Relaxed structures from a DFT study of these cases:
- a Ga vacancy with added 2 H near the interface of Al2O3 on GaN(0001)
- a Ga vacancy near the interface of Al2O3 on GaN(0001)

They can include metastable forms and reference structures, such as a clean host or a free molecule. Learned potentials proposed many of the starting structures, and made any amorphous part.

A periodic cell (Al52Ga74H6N75O79, charge +5), relaxed in HSE06:
286
Lattice="11.4785 0 0 -0.4415 11.47 0 -0.3313 -0.3754 23.6772" pbc="T T T"
N 8.761 2.46 0.106
N 2.539 4.015 0.09
N 7.879 5.5 0.052
N 0.814 10.091 0.054
N 6.555 0.182 0.243
N 0.353 1.702 0.2
N 10.967 4.795 0.17
N 4.762 6.27 0.174
N 6.982 8.561 0.17
N 3.925 9.368 0.219
N 1.697 7.076 0.284
N 10.062 7.841 0.304
N 9.177 10.903 0.275
Ga 5.178 1.49 0.683
Ga 2.171 2.205 0.711
Ga 7.373 3.74 0.67
Ga 8.315 0.74 0.845
Ga 10.487 3.011 0.785
Ga 4.326 4.48 0.756
Ga 1.245 5.258 0.819
Ga 9.586 6.022 0.825
Ga 6.567 6.758 0.775
Ga 3.498 7.579 0.836
Ga 5.689 9.842 0.838
Ga 2.564 10.637 0.752
Ga 10.986 11.354 0.791
Ga 0.354 8.369 0.856
Ga 8.705 9.1 0.888
N 5.194 1.474 2.675
N 2.12 2.233 2.686
N 10.506 2.998 2.737
N 7.402 3.755 2.677
N 4.317 4.519 2.722
N 6.537 6.814 2.739
N 2.553 10.655 2.72
N 10.964 11.411 2.742
N 8.294 0.725 2.779
N 1.24 5.292 2.761
N 9.619 6.052 2.791
N 3.452 7.591 2.777
N 0.36 8.362 2.809
N 8.736 9.121 2.834
N 5.656 9.887 2.777
Ga 3.441 0.971 3.339
Ga 5.647 3.247 3.329
Ga 7.836 5.525 3.348
Ga 6.516 0.218 3.364
Ga 0.363 1.732 3.357
Ga 8.729 2.515 3.366
Ga 2.561 4.005 3.359
Ga 10.956 4.773 3.372
Ga 4.774 6.3 3.36
Ga 1.692 7.069 3.386
Ga 10.066 7.839 3.402
Ga 6.952 8.596 3.388
Ga 3.877 9.391 3.37
Ga 0.807 10.161 3.386
Ga 9.189 10.932 3.374
N 6.517 0.227 5.332
N 3.422 0.989 5.314
N 0.348 1.743 5.336
N 8.734 2.523 5.343
N 5.638 3.274 5.304
N 2.541 4.034 5.33
N 10.954 4.784 5.341
N 7.836 5.559 5.319
N 4.771 6.335 5.331
N 6.945 8.633 5.349
N 3.858 9.408 5.341
N 9.184 10.956 5.339
N 1.685 7.079 5.352
N 0.791 10.182 5.351
N 10.068 7.864 5.453
Ga 5.182 1.499 5.929
Ga 7.392 3.783 5.942
Ga 4.311 4.549 5.92
Ga 9.599 6.009 5.899
Ga 3.453 7.613 5.943
Ga 0.425 8.398 5.912
Ga 8.689 9.199 5.891
Ga 11.383 -0.024 5.975
Ga 8.279 0.741 5.952
Ga 2.107 2.258 5.963
Ga 10.504 3.008 5.966
Ga 1.228 5.301 5.975
Ga 6.533 6.843 5.953
Ga 5.621 9.921 5.95
Ga 2.552 10.694 5.965
N 8.28 0.726 7.936
N 5.157 1.513 7.891
N 2.086 2.28 7.947
N 7.398 3.813 7.915
N 4.295 4.582 7.882
N 9.607 6.071 7.92
N 6.558 6.886 7.933
N 3.434 7.635 7.914
N 0.394 8.414 7.949
N 8.728 9.197 7.906
N 5.616 9.934 7.928
N -0.104 -0.022 7.974
N 10.497 3.031 7.955
N 1.196 5.331 7.972
Ga 10.063 7.887 7.963
N 2.518 10.701 7.955
Ga 6.483 0.266 8.521
Ga 8.714 2.52 8.507
Ga 5.608 3.296 8.471
Ga 2.553 4.061 8.546
Ga 4.774 6.358 8.478
Ga 1.695 7.104 8.543
Ga 6.969 8.691 8.516
Ga 3.844 9.424 8.525
Ga 3.409 1.016 8.566
Ga 0.339 1.76 8.588
Ga 10.908 4.813 8.583
Ga 7.846 5.588 8.553
Ga 0.775 10.206 8.579
Ga 9.177 10.954 8.584
N 5.572 3.309 10.408
N 4.814 6.384 10.418
N 10.492 8.348 10.383
N 6.431 0.314 10.483
N 3.358 1.026 10.546
N 8.693 2.533 10.468
N 2.563 4.093 10.531
N 1.782 7.051 10.549
N 6.971 8.774 10.496
N 3.778 9.454 10.507
N 0.33 1.754 10.597
N 10.863 4.788 10.609
N 7.826 5.585 10.554
O 0.779 10.368 10.633
N 9.215 10.992 10.596
H 1.187 7.787 10.906
Ga 7.297 3.745 11.026
Ga 8.18 0.81 11.14
Ga 5.104 1.59 11.15
Ga 10.435 2.948 11.118
Ga 4.355 4.625 11.059
Ga 1.204 5.298 11.135
Ga 6.526 6.932 11.067
Ga 3.55 7.642 11.101
N 10.441 7.559 11.135
Ga 5.538 10.019 11.057
Ga 2.096 2.334 11.184
Ga 2.543 10.749 11.206
Ga -0.127 0.053 11.35
Ga 8.416 9.533 11.434
Ga 9.421 5.594 11.556
H 8.209 0.504 12.664
O 7.237 3.362 12.844
O 6.639 7.429 12.82
O 4.773 1.866 12.95
O 4.75 4.742 12.916
O 0.967 5.138 12.949
O 3.94 7.56 12.898
O 5.387 10.039 12.911
O 1.738 2.555 13.014
O 9.189 8.868 12.962
O 10.263 2.984 13.055
O 2.526 10.855 13.178
O 8.973 6.038 13.269
O -0.047 0.03 13.448
Al 8.146 7.608 13.73
O 0.359 7.83 13.749
H 1.177 8.338 13.674
Al 5.533 3.259 13.753
Al 0.347 3.638 13.775
Al 8.578 2.86 13.902
Al 4.119 6.085 13.882
Al 5.356 8.379 13.851
Al 4.207 10.853 13.968
Al 1.13 11.211 14.268
Al 0.864 6.195 14.409
Al 2.715 2.532 14.498
Al 10.49 8.96 14.497
O 8.548 1.221 14.668
O 10.999 5.033 14.835
O 2.608 6.105 14.759
Al 10.136 0.416 14.876
O 7.013 8.553 14.873
O 4.099 3.513 15.037
O 5.169 6.85 15.03
O 4.305 9.416 15.013
Al 9.242 5.615 15.077
O 5.191 0.569 15.155
O 6.619 2.877 15.185
O 8.879 3.894 15.235
O 9.58 7.535 15.187
O 9.39 10.195 15.247
O 1.283 3.293 15.331
O 0.593 9.839 15.28
O 2.201 0.992 15.351
Al 6.908 1.093 15.558
O 7.519 5.84 15.798
Al 7.92 9.581 16.005
O 10.811 1.344 16.23
Al 6.509 7.254 16.188
Al 7.419 4.059 16.376
O 0.803 6.358 16.392
O 6.997 10.963 16.407
Al 2.538 6.482 16.492
Al 0.996 1.981 16.632
Al -0.15 4.915 16.613
Al 4.087 9.146 16.719
Al 4.644 0.869 16.837
Al 4.332 3.916 16.774
O 2.543 8.236 16.759
Al 0.997 9.196 16.933
O 9.776 5.737 17.036
O 7.949 8.226 17.134
Al 9.579 7.52 17.215
O 6.272 1.446 17.276
O 3.797 2.329 17.377
O 5.923 4.399 17.418
O 3.236 5.185 17.424
O 5.297 7.981 17.36
O 10.816 8.806 17.397
O 0.002 3.411 17.487
O 4.014 10.729 17.537
Al 9.879 2.289 17.696
O 8.619 3.578 17.728
Al 7.277 0.262 18.015
O 8.844 0.918 18.249
O 1.562 1.373 18.212
O 1.596 9.847 18.482
Al 9.087 5.04 18.706
O 9.761 7.287 19.041
Al 3.327 2.316 19.145
Al 5.086 7.647 19.107
Al 10.31 9.236 19.154
Al 1.575 -0.058 19.27
Al 5.896 4.607 19.27
O 1.662 6.638 19.33
O 8.715 10.064 19.337
O 6 10.797 19.251
O -0.58 10.951 19.289
O 10.595 2.112 19.376
Al 0.316 3.405 19.446
O 2.124 3.68 19.352
O 10.769 4.931 19.388
Al 2.926 5.311 19.398
O 4.652 5.981 19.416
O 3.768 8.798 19.409
Al 4.172 10.625 19.462
Al 9.913 0.44 19.607
O 3.465 0.562 19.632
O 4.818 3.252 19.719
O 7.582 5.108 19.669
Al 1.971 8.43 19.675
Al -0.191 6.645 19.843
O 6.52 8.068 19.943
Al 7.162 9.644 19.89
O 0.174 8.481 20.113
O 1.62 -0.315 21.149
O 9.296 0.615 21.316
O 6.766 2.109 21.32
O 0.522 3.588 21.327
O 3.037 5.144 21.301
O 4.023 10.593 21.361
O 3.371 2.276 21.501
O 5.83 4.784 21.503
O 2.082 8.614 21.487
Al 5.272 2.937 21.593
O 9.001 3.85 21.581
O 10.786 6.283 21.557
O 7.277 9.73 21.646
Al 3.189 0.435 21.711
Al 7.633 5.115 21.681
O 8.038 6.899 21.725
O 4.852 7.631 21.742
O 10.053 9.25 21.734
Al 0.507 9.563 21.79
Al 8.371 2.126 21.898
Al 2.231 3.645 21.89
Al 6.655 8.052 21.916
Al 10.623 4.506 21.986
Al 4.486 5.891 21.994
Al 3.691 8.981 22.056
Al 8.792 10.478 22.128
Al 9.642 7.515 22.152
H 6.255 -0.23 22.901
H 0.005 1.318 22.858
H 1.365 6.736 22.943
N 5.27 2.872 23.641
N 3.111 0.523 23.663

A periodic cell (Al52Ga74H6N75O79, charge +4, net moment 1 μB), relaxed in HSE06:
286
Lattice="11.4785 0 0 -0.4415 11.47 0 -0.3313 -0.3754 23.6772" pbc="T T T"
N 8.763 2.462 0.112
N 2.541 4.017 0.097
N 7.879 5.502 0.051
N 0.815 10.094 0.055
N 6.556 0.183 0.248
N 0.354 1.704 0.208
N 10.97 4.796 0.168
N 4.763 6.271 0.183
N 6.981 8.562 0.17
N 3.923 9.368 0.223
N 1.699 7.076 0.284
N 10.063 7.843 0.302
N 9.179 10.907 0.273
Ga 5.179 1.492 0.69
Ga 2.172 2.207 0.721
Ga 7.375 3.744 0.679
Ga 10.49 3.015 0.793
Ga 4.327 4.481 0.765
Ga 1.244 5.261 0.829
Ga 9.588 6.023 0.824
Ga 6.57 6.76 0.783
Ga 3.497 7.58 0.846
Ga 5.689 9.842 0.844
Ga 2.563 10.638 0.762
Ga 10.986 11.354 0.801
Ga 8.318 0.74 0.853
Ga 0.356 8.371 0.857
Ga 8.705 9.103 0.888
N 5.196 1.476 2.68
N 2.123 2.235 2.692
N 10.509 3.003 2.744
N 7.404 3.759 2.683
N 4.318 4.521 2.728
N 6.54 6.816 2.744
N 2.552 10.657 2.727
N 10.966 11.411 2.749
N 8.297 0.726 2.783
N 1.24 5.296 2.769
N 9.621 6.053 2.78
N 3.45 7.593 2.784
N 0.364 8.365 2.8
N 8.735 9.126 2.823
N 5.658 9.888 2.781
Ga 3.442 0.972 3.349
Ga 5.649 3.249 3.338
Ga 6.519 0.219 3.37
Ga 0.364 1.733 3.366
Ga 8.732 2.518 3.373
Ga 2.561 4.01 3.369
Ga 10.952 4.782 3.387
Ga 7.845 5.53 3.361
Ga 4.776 6.303 3.368
Ga 1.687 7.077 3.404
Ga 10.068 7.842 3.402
Ga 6.961 8.599 3.4
Ga 3.879 9.393 3.379
Ga 0.806 10.155 3.403
Ga 9.19 10.927 3.387
N 6.52 0.23 5.332
N 3.424 0.988 5.321
N 0.35 1.747 5.34
N 8.738 2.523 5.344
N 5.643 3.276 5.31
N 2.543 4.037 5.336
N 7.85 5.566 5.328
N 4.772 6.338 5.334
N 3.864 9.411 5.345
N 9.188 10.948 5.346
N 10.948 4.798 5.353
N 1.676 7.092 5.369
N 10.07 7.868 5.393
N 6.958 8.635 5.355
N 0.79 10.172 5.364
Ga 5.187 1.499 5.939
Ga 7.402 3.79 5.947
Ga 4.315 4.552 5.927
Ga 9.611 6.056 5.937
Ga 3.45 7.618 5.95
Ga 8.72 9.175 5.923
Ga 11.386 -0.024 5.982
Ga 8.286 0.737 5.954
Ga 2.109 2.259 5.972
Ga 10.506 3.017 5.971
Ga 1.226 5.308 5.983
Ga 6.539 6.846 5.957
Ga 0.381 8.391 5.959
Ga 5.63 9.921 5.955
Ga 2.55 10.688 5.977
N 8.284 0.734 7.931
N 5.164 1.512 7.899
N 7.403 3.815 7.916
N 4.301 4.582 7.886
N 9.614 6.094 7.937
N 6.561 6.882 7.93
N 3.442 7.64 7.915
N 8.732 9.202 7.902
N 5.62 9.939 7.926
N -0.095 -0.018 7.975
N 2.092 2.28 7.952
N 10.504 3.034 7.955
N 1.202 5.332 7.976
N 0.382 8.415 7.982
N 2.523 10.701 7.963
Ga 10.056 7.907 8.273
Ga 6.495 0.265 8.532
Ga 8.719 2.524 8.512
Ga 5.616 3.296 8.479
Ga 2.559 4.063 8.55
Ga 4.78 6.36 8.485
Ga 1.703 7.11 8.546
Ga 6.969 8.691 8.514
Ga 3.854 9.428 8.538
Ga 3.416 1.015 8.576
Ga 0.343 1.761 8.594
Ga 10.908 4.819 8.586
Ga 7.852 5.588 8.559
Ga 0.78 10.205 8.597
Ga 9.179 10.963 8.579
N 5.581 3.303 10.415
N 4.822 6.379 10.422
N 9.97 8.092 10.377
N 6.457 0.308 10.491
N 8.701 2.529 10.462
N 2.571 4.09 10.531
N 1.822 7.05 10.536
N 6.973 8.76 10.482
N 3.805 9.462 10.517
N 3.369 1.022 10.554
N 0.34 1.747 10.604
N 10.871 4.768 10.607
N 7.829 5.574 10.56
O 0.786 10.358 10.636
N 9.221 10.994 10.589
H 1.184 7.769 10.859
Ga 7.31 3.738 11.033
Ga 8.213 0.787 11.149
Ga 10.438 2.939 11.12
Ga 4.364 4.622 11.061
Ga 1.21 5.308 11.113
Ga 6.535 6.931 11.068
N 10.661 7.467 11.076
Ga 3.566 7.652 11.108
Ga 5.587 10.008 11.069
Ga 5.124 1.577 11.15
Ga 2.105 2.333 11.185
Ga 2.554 10.74 11.218
Ga -0.123 0.039 11.345
Ga 8.594 9.364 11.283
Ga 9.438 5.618 11.543
H 8.265 0.654 12.685
O 6.652 7.43 12.826
H -0.145 7.579 12.815
O 7.247 3.374 12.857
O 4.754 4.731 12.925
O 0.968 5.178 12.933
O 3.98 7.559 12.896
O 5.402 10.047 12.919
O 4.812 1.838 12.955
O 1.75 2.59 13.014
O 9.212 8.892 12.984
O 10.28 2.992 13.06
O 2.546 10.881 13.183
O 8.994 6.067 13.266
O -0.038 0.016 13.47
Al 8.16 7.642 13.722
O 0.231 7.798 13.681
Al 5.542 3.249 13.755
Al 0.36 3.672 13.767
Al 5.369 8.39 13.849
Al 8.598 2.86 13.895
Al 4.137 6.091 13.876
Al 4.222 10.87 13.963
Al 1.14 11.155 14.276
Al 0.883 6.249 14.389
Al 2.701 2.519 14.507
Al 10.479 8.973 14.486
O 8.559 1.237 14.704
O 2.622 6.101 14.75
O 11.018 5.054 14.827
Al 10.146 0.42 14.886
O 7.014 8.559 14.883
O 4.094 3.488 15.039
O 5.173 6.849 15.043
O 4.317 9.428 15.015
Al 9.253 5.634 15.073
O 5.198 0.572 15.172
O 6.614 2.884 15.203
O 8.881 3.912 15.222
O 9.552 7.555 15.223
O 1.28 3.297 15.337
O 0.587 9.792 15.292
O 9.396 10.207 15.279
O 2.177 0.977 15.351
Al 6.914 1.104 15.572
O 7.53 5.847 15.828
Al 7.923 9.587 16.013
Al 6.515 7.263 16.192
O 10.807 1.354 16.25
Al 7.427 4.07 16.374
O 0.816 6.395 16.372
O 6.994 10.966 16.42
Al 2.559 6.487 16.476
Al 0.994 1.98 16.634
Al -0.121 4.927 16.593
Al 4.096 9.153 16.714
Al 4.65 0.869 16.847
Al 4.333 3.91 16.768
O 2.562 8.233 16.776
Al 0.995 9.165 16.935
O 9.804 5.741 17.034
Al 9.569 7.522 17.209
O 7.939 8.242 17.159
O 6.274 1.45 17.295
O 3.798 2.327 17.385
O 5.921 4.396 17.42
O 3.233 5.182 17.419
O 5.299 7.988 17.367
O 10.815 8.794 17.425
O 0.015 3.43 17.493
O 4.016 10.728 17.548
Al 9.879 2.302 17.698
O 8.626 3.595 17.729
Al 7.279 0.264 18.026
O 1.563 1.375 18.218
O 8.841 0.93 18.262
O 1.592 9.84 18.485
Al 9.097 5.071 18.706
O 9.743 7.255 19.045
Al 5.083 7.647 19.108
Al 3.33 2.315 19.151
Al 10.31 9.239 19.159
Al 1.578 -0.061 19.269
Al 5.899 4.605 19.265
O 1.66 6.635 19.336
O 8.717 10.066 19.343
O 6.001 10.796 19.261
O -0.579 10.953 19.297
O 10.603 2.115 19.375
Al 0.321 3.408 19.444
O 2.13 3.681 19.357
O 10.768 4.925 19.411
Al 2.928 5.312 19.397
O 4.652 5.979 19.413
O 3.767 8.796 19.425
Al 4.173 10.622 19.468
Al 9.916 0.448 19.61
O 3.466 0.56 19.638
O 4.823 3.25 19.726
O 7.582 5.108 19.672
Al 1.967 8.428 19.678
Al -0.195 6.641 19.847
Al 7.164 9.638 19.89
O 6.516 8.066 19.95
O 0.166 8.473 20.114
O 1.621 -0.315 21.152
O 9.299 0.62 21.319
O 6.767 2.108 21.328
O 0.527 3.584 21.331
O 3.039 5.145 21.306
O 4.023 10.592 21.368
O 3.372 2.276 21.506
O 5.829 4.786 21.51
O 2.077 8.615 21.49
Al 5.274 2.94 21.599
O 9.001 3.85 21.586
O 10.789 6.285 21.564
O 7.28 9.729 21.646
Al 3.189 0.435 21.717
Al 7.633 5.117 21.682
O 8.039 6.9 21.725
O 4.849 7.629 21.748
O 10.054 9.253 21.734
Al 0.505 9.565 21.796
Al 8.373 2.129 21.906
Al 2.233 3.646 21.896
Al 6.653 8.052 21.919
Al 10.626 4.505 21.983
Al 4.486 5.89 22.003
Al 3.688 8.979 22.059
Al 8.793 10.481 22.129
Al 9.642 7.516 22.154
H 6.256 -0.229 22.906
H 0.006 1.319 22.866
H 1.369 6.731 22.944
N 5.271 2.873 23.646
N 3.112 0.524 23.669

A periodic cell (Al52Ga74H6N75O79, charge +4, net moment 1 μB), relaxed in HSE06:
286
Lattice="11.4785 0 0 -0.4415 11.47 0 -0.3313 -0.3754 23.6772" pbc="T T T"
N 8.763 2.461 0.112
N 2.541 4.016 0.096
N 7.878 5.502 0.051
N 0.815 10.094 0.055
N 6.556 0.182 0.248
N 0.355 1.704 0.207
N 10.97 4.795 0.167
N 4.763 6.271 0.182
N 6.98 8.562 0.171
N 3.924 9.368 0.223
N 1.699 7.075 0.284
N 10.062 7.843 0.303
N 9.178 10.907 0.273
Ga 5.179 1.492 0.691
Ga 2.172 2.207 0.721
Ga 7.375 3.744 0.679
Ga 10.49 3.015 0.792
Ga 4.327 4.481 0.765
Ga 1.244 5.26 0.827
Ga 9.588 6.022 0.823
Ga 6.57 6.76 0.783
Ga 3.497 7.58 0.845
Ga 5.689 9.842 0.845
Ga 2.563 10.638 0.761
Ga 10.985 11.354 0.8
Ga 8.317 0.74 0.853
Ga 0.355 8.37 0.856
Ga 8.705 9.103 0.888
N 5.196 1.475 2.681
N 2.123 2.234 2.692
N 10.509 3.002 2.743
N 7.405 3.758 2.682
N 4.319 4.52 2.728
N 6.54 6.815 2.744
N 2.553 10.656 2.726
N 10.966 11.41 2.747
N 8.297 0.725 2.784
N 1.241 5.295 2.767
N 9.621 6.051 2.779
N 3.451 7.592 2.783
N 0.364 8.364 2.798
N 8.735 9.125 2.823
N 5.658 9.887 2.782
Ga 3.442 0.971 3.35
Ga 5.65 3.249 3.338
Ga 6.519 0.218 3.372
Ga 0.364 1.732 3.366
Ga 8.733 2.516 3.373
Ga 2.561 4.009 3.368
Ga 10.953 4.78 3.385
Ga 7.845 5.529 3.361
Ga 4.777 6.303 3.369
Ga 1.688 7.075 3.4
Ga 10.068 7.84 3.4
Ga 6.961 8.598 3.4
Ga 3.879 9.392 3.38
Ga 0.807 10.155 3.4
Ga 9.191 10.927 3.387
N 6.521 0.228 5.335
N 3.425 0.987 5.322
N 0.351 1.745 5.34
N 8.738 2.521 5.344
N 5.644 3.275 5.309
N 2.545 4.035 5.336
N 7.849 5.565 5.327
N 4.772 6.338 5.335
N 3.864 9.41 5.346
N 9.189 10.947 5.347
N 10.949 4.795 5.35
N 1.678 7.089 5.362
N 10.07 7.864 5.39
N 6.958 8.634 5.356
N 0.79 10.173 5.36
Ga 5.187 1.499 5.939
Ga 7.402 3.788 5.947
Ga 4.316 4.551 5.928
Ga 9.612 6.051 5.933
Ga 3.449 7.617 5.949
Ga 0.384 8.389 5.949
Ga 8.722 9.173 5.919
Ga 11.388 -0.026 5.985
Ga 8.288 0.736 5.956
Ga 2.11 2.258 5.972
Ga 10.507 3.015 5.971
Ga 1.227 5.307 5.981
Ga 6.539 6.846 5.957
Ga 5.631 9.919 5.957
Ga 2.55 10.688 5.977
N 8.287 0.73 7.936
N 5.165 1.513 7.899
N 7.405 3.812 7.915
N 4.304 4.582 7.887
N 9.613 6.084 7.932
N 6.559 6.885 7.933
N 3.439 7.639 7.916
N 8.735 9.197 7.902
N 5.622 9.936 7.931
N -0.094 -0.021 7.979
N 2.093 2.28 7.952
N 10.505 3.029 7.952
N 1.204 5.331 7.972
N 0.383 8.413 7.957
N 2.522 10.7 7.964
Ga 10.052 7.895 8.257
Ga 6.495 0.265 8.528
Ga 8.722 2.523 8.514
Ga 5.62 3.298 8.483
Ga 2.56 4.063 8.548
Ga 4.778 6.362 8.485
Ga 1.695 7.111 8.541
Ga 6.977 8.691 8.513
Ga 3.852 9.427 8.536
Ga 3.416 1.015 8.576
Ga 0.344 1.759 8.598
Ga 10.911 4.812 8.587
Ga 7.85 5.587 8.56
Ga 0.778 10.197 8.601
Ga 9.183 10.955 8.581
N 10.352 8.175 10.291
N 5.594 3.312 10.419
N 4.812 6.389 10.424
N 6.456 0.309 10.487
N 8.705 2.534 10.468
N 2.577 4.095 10.53
N 1.782 7.063 10.54
N 6.996 8.764 10.491
N 3.802 9.46 10.516
N 3.377 1.033 10.554
N 0.338 1.753 10.607
N 10.878 4.771 10.596
N 7.826 5.583 10.553
O 0.806 10.381 10.634
N 9.229 10.992 10.593
H 1.152 7.789 10.862
Ga 7.325 3.758 11.043
Ga 8.205 0.806 11.147
Ga 5.131 1.587 11.149
Ga 10.441 2.961 11.125
Ga 4.369 4.625 11.061
Ga 1.207 5.302 11.11
Ga 6.531 6.929 11.068
Ga 3.542 7.652 11.11
Ga 5.574 10.012 11.064
Ga 2.105 2.338 11.185
N 10.436 7.493 11.228
Ga 2.563 10.753 11.22
Ga -0.111 0.043 11.345
Ga 8.509 9.465 11.374
Ga 9.464 5.728 11.5
H 8.247 0.586 12.678
O 6.636 7.436 12.824
H -0.084 7.66 12.78
O 7.249 3.363 12.86
O 4.756 4.729 12.925
O 0.968 5.181 12.931
O 3.966 7.557 12.896
O 5.403 10.049 12.916
O 4.826 1.827 12.957
O 1.754 2.595 13.015
O 9.178 8.893 12.989
O 10.287 2.982 13.066
O 2.548 10.887 13.184
O 8.964 6.051 13.274
O -0.037 0.012 13.468
Al 8.143 7.618 13.729
O 0.236 7.816 13.687
Al 5.545 3.246 13.757
Al 0.359 3.676 13.767
Al 5.357 8.39 13.85
Al 8.607 2.869 13.895
Al 4.13 6.088 13.876
Al 4.225 10.88 13.961
Al 1.14 11.158 14.278
Al 0.876 6.257 14.382
Al 2.695 2.525 14.512
Al 10.484 8.973 14.506
O 8.557 1.239 14.691
O 2.615 6.1 14.749
O 11.014 5.059 14.822
Al 10.144 0.424 14.884
O 7.008 8.554 14.885
O 4.092 3.489 15.039
O 5.164 6.85 15.044
O 4.314 9.434 15.012
Al 9.248 5.63 15.063
O 5.2 0.576 15.175
O 6.611 2.888 15.21
O 8.884 3.907 15.234
O 9.553 7.557 15.226
O 1.274 3.301 15.34
O 0.585 9.802 15.302
O 9.392 10.209 15.274
O 2.173 0.982 15.353
Al 6.916 1.109 15.572
O 7.526 5.848 15.828
Al 7.92 9.584 16.011
O 10.803 1.356 16.25
Al 6.509 7.261 16.194
Al 7.426 4.072 16.379
O 0.81 6.399 16.371
O 6.998 10.968 16.417
Al 2.553 6.487 16.474
Al 0.989 1.981 16.636
Al -0.126 4.928 16.588
Al 4.093 9.155 16.711
Al 4.333 3.912 16.768
O 2.561 8.234 16.776
Al 4.654 0.871 16.85
Al 0.996 9.167 16.94
O 9.8 5.74 17.037
Al 9.567 7.52 17.209
O 7.938 8.242 17.16
O 6.277 1.45 17.297
O 3.8 2.328 17.386
O 5.919 4.4 17.423
O 3.231 5.183 17.418
O 5.296 7.991 17.367
O 10.814 8.795 17.424
O 0.01 3.433 17.494
O 4.016 10.729 17.548
Al 9.877 2.304 17.7
O 8.621 3.595 17.736
Al 7.281 0.262 18.024
O 1.561 1.376 18.217
O 8.842 0.93 18.262
O 1.593 9.841 18.488
Al 9.096 5.071 18.707
O 9.743 7.258 19.047
Al 5.082 7.648 19.109
Al 3.33 2.317 19.151
Al 10.308 9.239 19.159
Al 1.577 -0.059 19.27
Al 5.898 4.607 19.268
O 1.659 6.636 19.336
O 8.716 10.067 19.343
O 6.001 10.794 19.259
O -0.58 10.953 19.297
O 10.602 2.115 19.377
Al 0.32 3.41 19.444
O 2.129 3.682 19.356
O 10.766 4.926 19.415
Al 2.926 5.314 19.396
O 4.649 5.981 19.414
O 3.766 8.797 19.427
Al 4.172 10.622 19.467
Al 9.916 0.449 19.61
O 3.465 0.561 19.637
O 4.822 3.251 19.727
O 7.581 5.111 19.675
Al 1.967 8.428 19.68
Al -0.196 6.642 19.848
O 6.515 8.065 19.95
Al 7.164 9.637 19.89
O 0.166 8.474 20.115
O 1.62 -0.314 21.153
O 9.298 0.62 21.319
O 6.767 2.108 21.328
O 0.527 3.584 21.331
O 3.037 5.145 21.305
O 4.022 10.594 21.368
O 3.371 2.276 21.506
O 5.828 4.786 21.509
O 2.076 8.616 21.491
Al 5.274 2.94 21.599
O 9 3.85 21.586
O 10.788 6.287 21.566
O 7.278 9.729 21.646
Al 3.188 0.436 21.717
Al 7.633 5.117 21.681
O 8.038 6.901 21.726
O 4.848 7.63 21.748
O 10.053 9.253 21.734
Al 0.505 9.566 21.796
Al 8.372 2.129 21.906
Al 2.233 3.647 21.896
Al 6.652 8.052 21.92
Al 10.625 4.506 21.981
Al 4.485 5.89 22.003
Al 3.688 8.98 22.059
Al 8.791 10.482 22.129
Al 9.641 7.517 22.154
H 6.255 -0.23 22.907
H 0.007 1.319 22.865
H 1.369 6.731 22.943
N 5.271 2.873 23.646
N 3.112 0.524 23.669
